{"compound": "Ta2WMo6", "system": "slab model of the (100) surface, thickness t ≈ 12 Å (ordered-cell indices)", "method": "HISS+SOC", "work function [eV]": 3.9}